Computed values

* tetragonal Ga2InRbCs [I4/mmm, tetragonal]: r²SCAN enthalpy of formation -0.2 eV per atom
* ZrTaOs2Ir4 [I4/mmm]: GGA-PBE enthalpy of formation -0.5 eV per atom